{"formula": "SnxCr1−xSe2 (x = 0.952)", "sg": "P-3m1", "case": "random mixed crystal", "xc": "r²SCAN+rVV10", "average sphere-integrated spin moment magnitude per Cr atom [μ_B]": 2.86}